DFT results

BiMnO4 in P2/c; r2SCAN+U; average QTAIM atomic volume of Bi: 15.9 Å3; average QTAIM atomic volume of Mn: 6.8 Å3; average QTAIM atomic volume of O: 13.5 Å3
HoPdGa2 in Cmcm; r2SCAN meta-GGA; orbital-resolved DOS at EF for Ho 5d (eV⁻¹ per Ho atom): 0.63; orbital-resolved DOS at EF for Pd 4d (eV⁻¹ per Pd atom): 0.17; orbital-resolved DOS at EF for Ga 4s (eV⁻¹ per Ga atom): 0.029; orbital-resolved DOS at EF for Ga 4p (eV⁻¹ per Ga atom): 0.27
BaCoTeO6 in C2; r2SCAN+U; conduction-band effective mass along the bc-plane normal: 7.2 m_0
Ag4In in Fdd2; r2SCAN meta-GGA; worst-axis ρ0λ: 13.7 ×10⁻¹⁶ Ω m²